{"formula": "amorphous InGaZnO4 generated with a cooling rate of 270 K/ps", "case": "O atom (bonded to 1 In, 1 Ga and 1 Zn; to 2 In, 1 Ga and 1 Zn without the defect; 3.40 Å from the defect) at interstitial H (charge -1; as H on metal; nearest metals In at 1.9 Å, In at 1.9 Å, Zn at 2.9 Å, Ga at 3.1 Å and Zn at 3.7 Å)", "xc": "DFT-r2SCAN", "remark": "not checked against measurements; a learned potential made the glass; usually not the lowest form at this charge; without the cell's charged background, about 0.2 eV higher per unit of positive charge; with the core hole its sign may differ", "initial-state chemical shift of the O 1s binding energy from its mean in the defect-free film [eV]": -0.10, "O 1s binding energy shift in the initial-state approximation, relative to the same atom without the defect [eV]": -0.25}